monoclinic Fe-Co-Al compound FeCo4Al (C2/m, monoclinic)
functional: r²SCAN
mean Bader effective charge QB of Fe: 0.24 e
mean Bader effective charge QB of Co: -0.51 e
mean Bader effective charge QB of Al: 1.81 e

orthorhombic MnTaNbO6 (manganese tantalum niobium oxide) (P21212, orthorhombic)
functional: r²SCAN+U
Mn 3d PDOS per atom integrated over occupied states: 5.1
occupied Mn 3d band centre relative to the VBM: -2.12 eV
Ta 5d PDOS per atom integrated over occupied states: 2.3
occupied Ta 5d band centre relative to the VBM: -4.83 eV
Nb 4d PDOS per atom integrated over occupied states: 2.5
occupied Nb 4d band centre relative to the VBM: -4.86 eV

monoclinic BaAgScSe3 (barium silver scandium selenide) (P21/m, monoclinic)
functional: r²SCAN+rVV10
elastic modulus c44: 32.0 GPa
elastic modulus c55: 21.5 GPa
elastic modulus c66: 41.0 GPa
elastic modulus c15: -10.3 GPa
elastic modulus c25: 0.0 GPa
elastic modulus c35: 4.7 GPa

tetragonal V-Cr-Rh compound VCr3Rh4 (I4/mmm, tetragonal)
functional: r²SCAN
cell volume per atom: 13.6 Å³/atom

Sc2CoAuC (P4/mmm)
functional: r²SCAN
R(450 nm): 47 %
R(550 nm): 43 %
R(633 nm): 41 %
R(650 nm): 41 %

tetragonal Ca2NiRuSi2 (calcium nickel ruthenium silicide) (P-4m2, tetragonal)
functional: r²SCAN
spectral width of the hyperbolic regime: 0.00 eV
mean imaginary dielectric constant ε₂ due to interband transitions at wavelengths of 800 to 2500 nm: 23

monoclinic Ir-In-Sn compound Ir3In2Sn2 (C2/m, monoclinic)
functional: r²SCAN
spectral width of the hyperbolic regime: 0.00 eV
mean imaginary dielectric constant ε₂ due to interband transitions at wavelengths of 800 to 2500 nm: 38

orthorhombic Y-In-Sn compound Y2In3Sn3 (Pmmm, orthorhombic)
functional: r²SCAN
mean Y Bader volume: 17.2 Å³
mean In Bader volume: 26.4 Å³
mean Sn Bader volume: 29.5 Å³

trigonal Ba3ScSn2O9 (barium scandium tin oxide) (P-3m1, trigonal)
functional: HSE
calculated bandgap energy: 0.00 eV

trigonal Nb6C5 (niobium carbide) (P3112, trigonal)
functional: r²SCAN
bare plasma frequency ωpl: 2.55 eV
RMS Fermi velocity: 3.04 ×10⁵ m/s
figure of merit ρ0λ: 25.5 ×10⁻¹⁶ Ω m²
ħω_p,min: 2.15 eV
maximum plasma energy ħω_p: 2.73 eV
ρ0λ along the best axis: 22.3 ×10⁻¹⁶ Ω m²

triclinic MgMnV(PO4)2F2 (P1, triclinic)
functional: r²SCAN+U
electron effective mass at 12° from [10−1]: 18 mₑ

triclinic C28H10F10 (P-1, triclinic)
functional: r²SCAN+rVV10
mean C Bader volume: 10.0 Å³
mean H Bader volume: 6.6 Å³
mean F Bader volume: 15.2 Å³